Simulation summary

Calculations on the reaction O-[C3H9Si]* + Ru(acac)3 → O-Ru(acac)2* + [C3H9Si]acac (Ru(acac)3 = tris(acetylacetonato)ruthenium) at a full inhibitor layer of (dimethylamino)trimethylsilane (bound by SiMe3(NMe2) + H* → SiC3H9* + C2H7N; 2.8 per nm²), less one molecule per cell, on a-SiO2 (4.1 OH/nm²) (A = 1.45 nm² per cell) with r2SCAN+rVV10 (remark: one patch of a glass that a learned potential made; the slab has a lower form) yield a Bader net atomic charge of the reacting Si at the saddle point of 3.01 e and a Bader net atomic charge of the reacting Ru at the saddle point of 1.67 e.